Calculated properties

Within r2SCAN+D3(BJ), Sn₂Ti₂S₅Se₃ (space group Pm) (-1.6% uniaxial strain along [100]) is found to have a longest distance from Sn to its first shell of neighbours of 2.656 Å and a mean transverse strain of 0.524 %. SnHf₃O₈ (space group Amm2) was studied in DFT (LDA), where its longest distance from Sn to its first shell of neighbours equals 2.053 Å. Within rev-vdW-DF2, orthorhombic SnF₂ (+2% uniaxial strain along [100]) is found to have a longest distance from Sn to its first shell of neighbours of 2.371 Å and a mean transverse strain of -0.493 %. Within DFT (PBE), Bi₂SnSe₂S (space group Imm2) (+0.5% uniaxial strain along [010]) is found to have a longest distance from Sn to its first shell of neighbours of 3.112 Å and a mean transverse strain of -0.094 %. cotunnite-type SnCl₂ (space group Pnma) (+1.5% biaxial strain in the (100) plane) was studied in rev-vdW-DF2, where its longest distance from Sn to its first shell of neighbours equals 3.297 Å and its strain normal to the (100) plane equals -1.206 %. Within rev-vdW-DF2, ordered SnS₀.₅Se₀.₅ (space group Pmn2₁) (-2% biaxial strain in the (010) plane) is found to have a longest distance from Sn to its first shell of neighbours of 2.797 Å and a strain normal to the (010) plane of 1.027 %. SnSiO4 (space group Cmmm) (+1.5% biaxial strain in the (001) plane) was studied in DFT (PBE), where its longest distance from Sn to its first shell of neighbours equals 2.145 Å and its strain normal to the (001) plane equals -0.931 %.